MoPbSr2O6 (R3, rhombohedral); r2SCAN meta-GGA; enthalpy of formation -2.4 eV/atom
ZnHg2Te2I2 (P1, triclinic); r2SCAN+rVV10; enthalpy of formation -0.3 eV/atom
BiAgLi (P63/mmc, hexagonal); r2SCAN meta-GGA; enthalpy of formation -0.2 eV/atom
NbPbS2 (P-6m2, hexagonal); r2SCAN meta-GGA; enthalpy of formation -1.0 eV/atom
Al4GaAs5 (Imm2, orthorhombic); r2SCAN+rVV10; enthalpy of formation -0.6 eV/atom
ScLi3C4 (Immm, orthorhombic); r2SCAN meta-GGA; enthalpy of formation 0.1 eV/atom
HfNa2F6 (P42/mnm, tetragonal); r2SCAN meta-GGA; enthalpy of formation -3.6 eV/atom
KI2O5F (Pc, monoclinic); r2SCAN+rVV10; enthalpy of formation -0.9 eV/atom
TlS (R-3m, rhombohedral); r2SCAN+rVV10; enthalpy of formation -0.3 eV/atom [lab value: TlS (I4/mcm): formation enthalpy = -52.72 kJ/mol (298 K)]
Li8BaZn (P-6); DFT (PBEsol); enthalpy of formation 0.0 eV/atom
Ca3BaTe4 (P63/mmc, hexagonal); r2SCAN+rVV10; enthalpy of formation -1.9 eV/atom
PbBaCl2F2 (P4mm, tetragonal); r2SCAN+rVV10; enthalpy of formation -2.9 eV/atom
YCaS2 (R-3m, rhombohedral); r2SCAN meta-GGA; enthalpy of formation -2.3 eV/atom
ZrWMoO8 (P3m1); r2SCAN+D4; enthalpy of formation -2.6 eV/atom
LaKS4 (P4/nbm, tetragonal); r2SCAN meta-GGA; enthalpy of formation -1.5 eV/atom
ThOs3Al2 (P6/mmm); r2SCAN meta-GGA; enthalpy of formation -0.3 eV/atom
Cu3LiTe2 (R-3m, rhombohedral); r2SCAN meta-GGA; enthalpy of formation -0.3 eV/atom
Ni4CeSi (Cmmm, orthorhombic); r2SCAN meta-GGA; enthalpy of formation -0.6 eV/atom
RbHClF (Cm, monoclinic); r2SCAN meta-GGA; enthalpy of formation -1.9 eV/atom
InRbO2 (R-3m, rhombohedral); r2SCAN meta-GGA; enthalpy of formation -1.7 eV/atom
MgSnP2 (P-4m2); r2SCAN meta-GGA; enthalpy of formation -0.4 eV/atom
CeZr2O6 (Pca21); DFT (PBEsol); enthalpy of formation -3.5 eV/atom
Pd3KSi2 (P6/mmm, hexagonal); r2SCAN meta-GGA; enthalpy of formation -0.5 eV/atom
AuBaGe (Imm2, orthorhombic); DFT (PBEsol); enthalpy of formation -0.7 eV/atom
dolomite-type SrSn(BO3)2 (R-3); r2SCAN meta-GGA; enthalpy of formation -2.6 eV/atom
NaLi3B4F16 (P2/m, monoclinic); r2SCAN meta-GGA; enthalpy of formation -3.2 eV/atom
BaHfF6 (R-3); r2SCAN meta-GGA; enthalpy of formation -4.2 eV/atom
VTiN2 (P63/mmc, hexagonal); r2SCAN meta-GGA; enthalpy of formation -1.5 eV/atom
FeCuLa2O6 (R-3, rhombohedral); r2SCAN+U; enthalpy of formation -2.6 eV/atom
FeCsP2O7 (P21/c, monoclinic); r2SCAN+U; enthalpy of formation -2.4 eV/atom
BeCaSi (P63/mmc, hexagonal); r2SCAN meta-GGA; enthalpy of formation -0.4 eV/atom
1T-MoS2; DFT (PBEsol); enthalpy of formation -0.7 eV/atom [lab value: MoS2 (2H, P63/mmc): formation enthalpy = -276.14 kJ/mol (298 K)]